DFT results

PaSb (Fm-3m) was studied in r2SCAN meta-GGA, where its calculated density equals 10.01 g/cm3, its decomposition energy ΔE_d (compound minus competing phases) equals 72 meV/atom, its cohesive energy of the solid equals 5.01 eV/atom and its DOS at E_F equals 1.07 per eV per atom. Co2EuGeSi (I4mm) was studied in r2SCAN meta-GGA, where its ΔE_f equals -0.50 eV/atom. 10^20.07 cm⁻³ Ga-doped germanium grown at a temperature of 800 °C was studied in HSE (25% exact exchange in Si, 33% in Ge) defect energies with mass action, where its common logarithm of the number of holes per cubic centimeter equals 20.07. Within r2SCAN meta-GGA, SnNi6Ta (P4/mmm) is found to have a ΔE_f of -0.24 eV/atom. Within our DFT code (PBEsol), Si: silicon with 2 O and 2 P added, and 2 Si removed, in charge state +1, structure bd8a4e is found to have a net change in energy since the start of 0.51 eV. NaYO2 (C2/c) was studied in r2SCAN meta-GGA, where its ΔE_f equals -3.05 eV/atom. A (11-1) slab of IrB3S3 (Cm) was studied in r2SCAN meta-GGA (remark: may be polar), where its specific surface energy equals 1.07 J/m2. Within HSE06 hybrid DFT, HgBa2TeO6 (R-3) is found to have a calculated direct gap E_g^dir of 1.70 eV. Sn2Sr3O7 (I4/mmm) was studied in r2SCAN meta-GGA, where its ΔE_f equals -2.56 eV/atom. Within r2SCAN meta-GGA, Na4O(SO4) (I-4) is found to have a calculated energy band gap of 2.25 eV. Be4TeSe3 (R3m) was studied in vdW-DF-cx, where its ΔE_f equals -0.68 eV/atom. kyanite (Al2SiO5) (P-1) was studied in r2SCAN meta-GGA, where its total magnetic moment per atom equals 0.00 μB per atom. Within r2SCAN meta-GGA, ZnBa2O2Te (P4/mmm) is found to have a ΔE_f of -2.13 eV/atom. geikielite (TiMgO3) (R-3) was studied in r2SCAN meta-GGA, where its ΔE_f equals -3.24 eV/atom. Experimentally, TiMgO3 (R-3) has a formation enthalpy of -1573 kJ/mol (geikielite, rhombohedral, 298 K). GaCoPu (C2/m) was studied in r2SCAN meta-GGA, where its ΔE_f equals -0.35 eV/atom. Within VASP (PBE, rigid bands), Br|Si3|Cl with 10×10¹² electrons per cm² is found to have a Stark shift ΔE_g of -5 meV, a gate bias (V_G) of 0.837 V and a t_CET of 1.49 nm. Within r2SCAN, against HSE06's band edges, interstitial H in BeCd4Te5 (Imm2) is found to have an E_C − E_D of 0.90 eV, an acceptor level of interstitial hydrogen above the valence-band maximum of 0.87 eV and a distance of the deepest charge transition level from the closer band edge of 0.87 eV. Within our DFT code (LDA), WC on 2.2 nm HfO2 and 0.4 nm SiO2, oxygen plane with 1 N, contact plane with 3 Pt is found to have a threshold voltage of 0.631 V, a log10 gate leakage of -5.93 A/cm², a 2D carrier density in the channel of 1.33 10¹²/cm², an effective work function of 4.83 eV and a W_sep of 4.27 J/m2. Ag2Na (Fd-3m) was studied in r2SCAN meta-GGA, where its total magnetic moment per atom equals 0.00 μB per atom. Within r2SCAN meta-GGA, CaDy4Pd2Bi (I4/mcm) (remark: 4f moments left out) is found to have a total magnetic moment per atom of 0.00 μB per atom. Within DFT (PBEsol), the MgZn3Se4/Ga2In2PAs3 heterostructure with a cation-first interface and +0% strain in Ga2In2PAs3 is found to have a barrier strain magnitude of 1.94 %. Within r2SCAN+rVV10, MgSiI4 (P2/c) is found to have a total magnetic moment per atom of 0.00 μB per atom. A (001) slab of Sn2Ni2Sm (P4/nmm) was studied in RPBE, where its adsorption energy of atomic hydrogen at the GGA-RPBE level equals -0.03 eV, its adsorption energy of atomic nitrogen at the GGA-RPBE level equals 0.03 eV and its RPBE adsorption energy difference E_ads(H) − E_ads(N) equals -0.06 eV. HfNa2Br6 (R-3) was studied in r2SCAN+rVV10, where its cell volume per atom equals 29.6 Å³/atom.